{"compound": "amorphous InGaZnO4", "system": "O atom (bonded to 2 In, 1 Ga and 1 Zn; 3.25 Å from the defect) at an O vacancy holding one H (charge +1; as H on metal; the missing O was bonded to 1 Ga and 3 Zn; nearest metals Zn at 1.8 Å, Zn at 1.9 Å, Zn at 2.6 Å, Ga at 3.0 Å and In at 3.4 Å)", "method": "r2SCAN", "remark": "such values missed their lab check; a learned potential made the glass", "C_Q(¹⁷O) [MHz]": 2.26, "electric field gradient asymmetry parameter": 0.67}